According to DD-PBE0 on r²SCAN geometries, an Mg atom inserted into amorphous Zn2SiO4 (defect charge +2, E_F at mid-gap, mean over cells (lowest-energy site in each)) (remark: not checked against measurements; a learned potential made the glass) has a solution energy relative to an isolated Mg atom of -6.30 eV.
At the rev-vdW-DF2 on r²SCAN+rVV10 geometries level, one Ar atom in hydrogenated silicon-rich silicon nitride (SRN, a-SiN:H, H atomic fraction 13%) represented by Si52N56H16 (lowest-energy site in one cell, centered 2.39 Å from the nearest atom of the pristine glass, shortest contact Ar–H 2.58 Å) (remark: not checked against measurements; the glass is a bond-switching model) shows an incorporation energy relative to the isolated gas species (negative if bound) of -0.06 eV.
According to r²SCAN+rVV10 on r²SCAN geometries, one extra Ni atom in amorphous SiC:H containing 42% H (defect charge +2, E_F at mid-gap, mean over cells (lowest-energy site in each)) (remark: not checked against measurements; the glass is a bond-switching model) has a solution energy relative to bulk Ni of 3.85 eV and a solution energy relative to an isolated Ni atom of -0.99 eV.
According to r²SCAN+rVV10, one H2 molecule in amorphous phase of GeO2 (lowest-energy site in one cell, centered 2.72 Å from the nearest atom of the pristine glass, shortest contact H–O 2.52 Å) (remark: not checked against measurements; a learned potential made the glass) has an incorporation energy relative to the isolated gas species (negative if bound) of -0.15 eV and a change in zero-point energy on dissolution of 0.08 eV.